DFT results

When an ordered monolayer of the silanetriol C12H28O3Si (O-H* + R-Si(OH)3 → O-Si(OH)2R* + H2O, R = dodecyl) on β-Si3N4(0001) terminated with 6.0 OH nm⁻² and 6.0 NH nm⁻² (packing density 2 molecules/nm², 1 per supercell) is calculated with rev-vdW-DF2 (remark: this kind of calculation missed its lab check; such tilts were far too large; the silanes aren't cross-linked), the tilt of the tails from the surface normal is 69 degrees.

When a 5-atom titanium nucleus on the clean ZrN(100) surface (lowest-energy structure found, unreacted with the surface) is calculated with RPBE (remark: the same calculation in r2SCAN+rVV10 missed its lab check; the program warned about an electronic state), the energy to detach one atom as an isolated adatom is 1.18 eV.

When N on Ge's site next to a vacancy of Ge in diamond-cubic Ge [Fd-3m] (net spin 0 μB at charge -1 and 1 μB at charge -2) is calculated with HSE06 hybrid DFT (remark: the spin is unsure; other motions may carry the capture; depends on the cell's size; such barriers missed their lab check, and real ones can be far lower), the Marcus capture barrier (hole capture at charge -2) is 0.33 eV.

We ran DFT-LDA on Ge-doped m-Hf0.25Zr0.75O2 (P21/c), 6.25 cat% Ge (fully relaxed, single Zr23Hf7Ge2O64 SQS) (remark: not checked against measurements) and found that its shortest edge of the pseudocubic cell is 5.065 Å, its middle edge of the pseudocubic cell is 5.120 Å and its longest edge of the pseudocubic cell is 5.265 Å.

We ran r2SCAN meta-GGA on an O atom (bonded to 2 In, 1 Ga and 1 Zn; 3.64 Å from the defect) (the lower in shift of 2 such) at interstitial H (charge -1; as a hydroxyl; nearest metals Zn at 2.5 Å, Ga at 2.8 Å, In at 2.9 Å, Zn at 3.0 Å and Ga at 3.1 Å) in amorphous InGaZnO4 (cooled at 270 K/ps) (remark: not checked against measurements; a learned potential made the glass; metals trap two of the electrons, and in HSE06 such forms are almost never as stable as charge +1; includes a lasting rearrangement of the glass; without the cell's charged background, about 0.2 eV higher per unit of positive charge; with the core hole its sign may differ) and found that its initial-state O 1s binding-energy shift (relative to its element's mean in the defect-free film) is -0.42 eV and its initial-state O 1s binding-energy shift (relative to the same atom without the defect) is 0.14 eV.

When a Si dangling bond (backed by two Si and one O) near the interface of HfO2/nitrided SiO2 on Si(001) (0.4 Å into the Si from interface 1, the upper (001) face of Si against SiO2) is calculated with r2SCAN meta-GGA (remark: one site in one model; the same calculation in HSE06 failed its lab check), the transition level above valence band of Si (+1/0) is 0.01 eV.

We ran r²SCAN-D4/SMD//B3LYP-D4 on aqueous-phase silicon–oxygen bond scission by OH⁻ in silicon oxynitride modeled as the Si(NHSiH3)2(OH)-OSiH3 cluster (microsolvated by 3 extra waters, 1 mol/L etchant, associative route) (remark: this method missed its lab check; the change with temperature is unreliable) and found that its log10 of the Eyring rate per bond in s⁻¹ (80 °C, 1 mol/L of etchant) is 6.2.

We ran ωB97M-V//ωB97X-D3(BJ) on gaseous AlMe2(NMe2) (name: (dimethylamido)dimethylaluminium) (remark: the ion is at best metastable) and found that its root-mean-square radius of the extra electron's orbital in the relaxed anion is 2.8 Å.

When the reaction Si2H6(g) + Cl* → SiH3* + SiH3Cl(g) (exchange with a surface group; the two bonds swap partners) at a surface Si atom that is rebonded to a step on Cl-terminated Si(001)-(2×1) with rebonded SB steps (surface cell area 4.73 nm²) is calculated with rev-vdW-DF2//r²SCAN+rVV10 (remark: not checked against measurements; other bonds change too; the product isn't quite the equation's), the reverse barrier (from the adsorbed products) is 0.54 eV.

When the gas-phase dissociative electron attachment e⁻ + Rh(iPr-amd)(CO) → Rh(CO) + iPr-amd⁻ (iPr-amd: N,N'-diisopropylacetamidinato) is calculated with r²SCAN-D4//ωB97X-D3(BJ) (remark: not checked against measurements), the thermochemical threshold energy at 0 K is 1.58 eV.

When the aqueous conversion of [Ga(H2PO4)2(H2O)4]⁺ (octahedral, singlet, ligand bound by 2 phosphoryl O, protonated at phosphoryl O ×4) to [Ga(H2PO4)(H3PO4)(OH)(H2O)3]⁺ (octahedral, singlet, ligand bound by 2 phosphoryl O, protonated at phosphoryl O ×5) (balanced by liquid water; ligand, in any protonation state: phosphate) is calculated with r²SCAN-D4/SMD//B3LYP-D4 with no outer waters (remark: not checked against measurements), the standard Gibbs energy change at 25 °C is 3.1 kJ/mol.

When the reaction Ir(acac)3* → Ir(CH3C(O)CHC(CH2)O)(acac)2* + H* on Si-terminated IrSi(011) (axes b < a < c) (acac: acetylacetonate) is calculated with rev-vdW-DF2 (remark: this method missed its lab check; the barrier may be too low, as DFT didn't follow the whole path), the activation barrier from the adsorbed reactant is 1.17 eV and the energy of the transition state relative to the gas-phase reactant is -0.79 eV.

When Ta at the (21-31) twin boundary in hcp Ru (solute coverage of one atom per 0.93 nm²) is calculated with RPBE (remark: only its sign in r2SCAN was checked against measurements), the Rice-Wang change in the work of separation per solute atom (negative if embrittling) (solute left where the cleavage finds it) is 0.23 eV.

We ran harmonic transition-state theory on RPBE//rev-vdW-DF2 on splitting of chemisorbed N(CH3)2 into adsorbed CH3NCH2 and a hydrogen adatom on Si-terminated NiSi2(111) and found that its log10 of the forward rate constant in s⁻¹ (200 °C) is 2.8, its log10 of the forward rate constant in s⁻¹ (300 °C) is 4.5, its log10 of the forward rate constant in s⁻¹ (400 °C) is 5.7 and its log10 of the backward rate constant in s⁻¹ (300 °C, per site at unit coverages) is 9.6.

When the reaction Ge (second layer) + Si (top layer) → Ge (top layer) + Si (second layer) (direct exchange between the top two layers; the two bonded atoms swap places directly, with no adatom or vacancy to help) on Si(001)-(2×1):Cl at an in-plane strain of −3.0% (surface cell area 2.22 nm²) is calculated with r²SCAN+rVV10 (remark: a structure isn't fully relaxed), the zero-point correction to the activation barrier is -0.06 eV.

When HfO2 in its polar orthorhombic Pca2₁ form with Ce replacing 12.5% of the cations, the dopants placed on neighbouring sites (fully relaxed Hf28Ce4O64 supercell) is calculated with r²SCAN+rVV10, the effective coordination number of Ce is 6.8, the mean bond length of Ce is 2.265 Å, the effective coordination number of Hf is 6.8, the mean bond length of Hf is 2.136 Å, the effective coordination number of O is 3.4 and the mean bond length of O is 2.147 Å.

We ran ωB97M-V//ωB97X-D3(BJ) on the gas-phase electron-impact dissociative ionization AgCl + e⁻ → Cl⁺ + Ag + 2e⁻ (remark: not checked against measurements) and found that its thermochemical threshold energy at 0 K is 16.31 eV.

When HfCl4 adsorbed on a full inhibitor layer of 1,3-diisopropylimidazol-2-ylidene (bound by IiPr + H* → C9H17N2*; 0.7 per nm²) on amorphous SiO2 surface with an OH density of 4.1 nm⁻² (surface cell area 1.45 nm², p = 10 Pa) is calculated with transition-state theory on HSE06-D3(BJ)//r²SCAN+rVV10 (remark: not checked against measurements; one patch of a glass that a learned potential made; the slab has a lower form; with estimated vibrations), the log10 of the equilibrium fractional coverage by the intact molecule, ignoring reactions (250 °C) is 0.0.

We ran optB88-vdW on rev-vdW-DF2 geometries on an ordered monolayer of the carboxylic acid C11H5F17O2 (R-COOH → RCOO* + ½ H2, R = 1H,1H,2H,2H-perfluorodecyl) on unmodified TiN (100) surface (packing density 3.74 molecules/nm², 2 per supercell) (remark: not checked against measurements; noisy by about 0.05 eV) and found that its work function of the uncoated surface is 3.20 eV.

We ran rev-vdW-DF2 on the reaction MoF* + H* → Mo* + HF* on Mo(111) (remark: the saddle is only one stage's, and another may be higher; DFT didn't follow the whole path) and found that its Mo-F distance in the transition state (breaking bond) is 2.94 Å, its F-H distance in the transition state (forming bond) is 0.98 Å, its magnitude of the transition state's imaginary frequency (rigid slab) is 54 cm-1, its net Bader charge on the adsorbate in the transition state is -0.26 e and its zero-point correction to the forward barrier is 0.04 eV.

When HN(CH3)2 on Al/Ir-terminated IrAl(110) is calculated with r²SCAN+rVV10//rev-vdW-DF2 (remark: the same calculation in rev-vdW-DF2 missed its lab check on binding energies), the harmonic free energy of adsorption at 10 Pa (200 °C) is 0.00 eV, the harmonic free energy of adsorption at 10 Pa (300 °C) is 0.25 eV and the harmonic free energy of adsorption at 10 Pa (400 °C) is 0.50 eV.

When [VOF3(HF)(H2O)] in water (singlet with a distorted octahedral ligand arrangement) is calculated with ωB97M-V/SMD//B3LYP-D4 with no outer waters, the intrinsic atomic orbital charge on V is 1.62 e, the mean intrinsic atomic orbital charge per F ligand is -0.49 e, the intrinsic atomic orbital charge on the HF ligand is 0.03 e, the intrinsic atomic orbital charge on the water ligand is 0.20 e, the intrinsic atomic orbital charge on the oxo ligand is -0.37 e and the intrinsic atomic orbital charge on the most positive H is 0.513 e.

We ran rev-vdW-DF2//r²SCAN+rVV10 on a neutral In atom on Si's site in clean Si(001)-2×1, with its top layer of Sb (2.36 nm² cell) (remark: r2SCAN+rVV10 missed its lab check) and found that its segregation energy from the ninth atomic layer to the second atomic layer (negative if favourable) is -0.78 eV, its segregation energy from the ninth atomic layer to the third atomic layer (between the dimer rows) (negative if favourable) is -0.50 eV, its segregation energy from the ninth atomic layer to the fourth atomic layer (between the dimer rows) (negative if favourable) is -0.33 eV, its segregation energy from the ninth atomic layer to the fourth atomic layer (under a dimer row) (negative if favourable) is 0.14 eV and its segregation energy from the ninth atomic layer to the sixth atomic layer (negative if favourable) is -0.04 eV.

We ran DFT (PBEsol) on rutile TiO2 ((100) film strained 25% of the way to the lattice of RuO2, space group Pnn2, the ideal rutile cell's axes) (remark: not checked against measurements; functionals disagree on whether it's polar; the cell is polar, so this may be a frozen ferroelectric's response; undoped rutile TiO2 comes out much too soft) and found that its ionic polarization from formal charges is 13.8 μC/cm².

We ran r2SCAN meta-GGA on the metal atom (of those within 4 Å) whose 1s level changes most at interstitial H (charge +1) in amorphous oxide with a metal composition of In:Ga:Zn = 1:3:2 (remark: such values missed their lab check; a learned potential made the glass) and found that its size of the quadrupole coupling C_Q of ⁷¹Ga (highest of 8 sites where that is Ga) is 35.4 MHz and its scatter (1σ) of the size of the quadrupole coupling C_Q of ⁷¹Ga (over 8 sites where that is Ga) is 9.6 MHz.

When a Ga atom (bonded to 4 O; to 5 O without the defect; 2.75 Å from the defect) at interstitial H (charge -1; as H on metal; nearest metals In at 1.9 Å, In at 1.9 Å, Ga at 2.7 Å, Ga at 2.8 Å and Ga at 3.3 Å) in amorphous In-Ga mixed oxide with a molar In-to-Ga ratio of 1:2 is calculated with HSE06 on r²SCAN geometries (remark: such values missed their lab check; a learned potential made the glass; usually not the lowest form at this charge), the quadrupole coupling C_Q of ⁷¹Ga is -22.1 MHz.

We ran harmonic transition-state theory on optB88-vdW//rev-vdW-DF2 on the dissociation of adsorbed Mo(NH)Br4 into adsorbed Mo(NH)Br3 and Br on Mo/N-terminated β-Mo2N(001) (remark: the same calculation in rev-vdW-DF2 missed its lab check on barriers; the program warned about an electronic state) and found that its log10 of the backward rate constant in s⁻¹ (300 °C, per site at unit coverages) is 1.9.

When W on Zr's site in ZrO2 [P42/nmc] is calculated with r²SCAN with HSE06 band edges (remark: such peaks were too low in GaN), the emission peak if radiative (hole capture at charge +1) is 2.42 eV.

When a C atom (in C9H15Pt; bonded to H, 2 C and Pt; one of 3 alike) of the adsorbed product of the step Pt(MeCp)Me3 → C9H15Pt* + H* (Pt(MeCp)Me3 dissociates at a C-H bond of the ring's methyl) on Ir(111) with one fcc-bound O atom per four top-layer Ir atoms (2×2 periodicity) (θ = 0.98 nm⁻²) is calculated with PBEsol ΔSCF on r²SCAN+rVV10 geometries (remark: not checked against measurements; the product may have lower forms), the core-level C 1s binding-energy shift (relative to C bonded to H, 2 C and Pt in gaseous Pt(MeCp)Me3, 1.43, 1.43 and 2.33 Å from its heavy neighbours, after adding the adsorbate-free surface's work function) is 0.27 eV.

When Ta2AlC MAX phase (Fuchs–Sondheimer p = 0, no grain-boundary scattering, averaged over orientations) is calculated with r²SCAN+SOC + a Boltzmann size-effect model (remark: not checked against measurements; its bulk resistivity comes from a calculation that missed its lab check), the square-wire resistivity at 295 K (5 nm wide) is 96.1 μΩ cm, the square-wire resistivity at 295 K (10 nm wide) is 65.9 μΩ cm, the square-wire resistivity at 295 K (20 nm wide) is 50.6 μΩ cm and the square-wire resistivity at 295 K (50 nm wide) is 41.7 μΩ cm.

We ran optB88-vdW//rev-vdW-DF2 on the reaction Rh(C2H4)2Cp(g) + 25/2 N2O(g) → Rh(s) + 2 C2H4(g) + 5 CO2(g) + 25/2 N2(g) + 5/2 H2O(g) (remark: this method missed its lab check, putting depositions too far uphill) and found that its electronic reaction energy is -30.71 eV, its reaction free energy with each gas at 1 bar (200 °C) is -37.44 eV, its reaction free energy with each gas at 1 bar (300 °C) is -38.71 eV and its reaction free energy with each gas at 1 bar (400 °C) is -40.00 eV.

We ran scalar-relativistic LDA on a single gas-phase pair of neutral Ag atoms (lowest-energy spin-unrestricted solution found) (remark: unlike r2SCAN's) and found that its net number of unpaired spins (0.4 Å apart) is 4, its net number of unpaired spins (0.45 Å apart) is 4 and its net number of unpaired spins (1.2 Å apart) is 0.00.